Simulation summary

zinc-blende gallium arsenide (space group F-43m, no. 216), hydrogen at an interstitial site, charge +1, atom: As with 1 H at 1.53 Å and 3 Ga at 2.47 Å, 1.5 Å from the defect; HSE06 ΔSCF on r2SCAN geometries (remark: such values missed their lab check; one k-point can split like atoms by about 0.3 eV); As 3d core-level shift relative to the perfect crystal 0.94 eV